First-principles data

Ni(111) (clean surface), ordered monolayer of the amine C12H27N (R-NH2 → RNH2*, R = dodecyl), 3.85 molecules per nm², 1 per cell | rev-vdW-DF2 (remark: this kind of calculation missed its lab check) | z_max(molecules) − z_max(uncoated surface), excluding H atoms 11.6 angstrom